Computed values

AgAl2Se3I (space group Cm) was studied in PBEsol, where its formation energy equals -0.68 eV/atom.
Within rMS-RPBEl, Be5CdTe6 (space group P31m) is found to have a formation energy of -0.40 eV/atom.
MgSbSe₂Br (space group C2/m) was studied in PET-OMat-S (machine-learned potential), where its formation energy equals -0.86 eV/atom.
Within rVV10, Ti₆PdCd (space group Pm-3) is found to have a formation energy of -0.12 eV/atom.
Within TM, CdZn₂O₃ (space group P3m1) is found to have a formation energy of -1.24 eV/atom.
FeScF₆ (space group R-3) was studied in LDA (remark: doubtful: it includes the strain energy of another functional's geometry), where its formation energy equals -3.18 eV/atom.
NbCo₃Si₄ (space group R3) was studied in PBEsol, where its formation energy equals -0.46 eV/atom.
Within mBEEF, Al₂CTe (space group P-4m2) is found to have a formation energy of -0.16 eV/atom.